Computed values

Q: What does LAK give for Mn2NiIn3 [P4/mmm] (remark: doubtful: it includes the strain energy of another functional's geometry)?
A: The heat of formation is 0.11 eV/atom.

Q: What does MN15 give for Ti2SnPtS8 [P3m1] (-1.6% (0001) biaxial strain)?
A: The calculated energy band gap is 2.45 eV.

Task: estimate the HSE12s result for WGe2 [I4/mmm].
Answer: calculated energy band gap 0.00 eV

Task: estimate the M06-2X result for BeCdHgS3 [P3m1].
Answer: calculated energy band gap 4.28 eV

Q: What does HSE12s give for Fe3CoSi4 [R3]?
A: The net magnetic moment μ is 0.92 μ_B/atom.

Q: What does WC give for WAl2 [P6_422] (at 6 gigapascals)?
A: The volume per atom is 14.7 Å³ per atom.

Task: estimate the PBEsol result for EuCu2Al3 [P6/mmm].
Answer: ρ_calc 5.902 g/cc, mean nearest-neighbour distance 2.643 angstrom, lattice constant a 5.374 angstrom, unit cell dimension c 4.050 angstrom and ⟨dNN⟩ (Eu site, 18-fold coordination) 3.277 angstrom

Task: estimate the r2SCAN result for BaVSe2H [P4/mmm] (remark: not the ground state).
Answer: net magnetic moment μ 0.00 μ_B/atom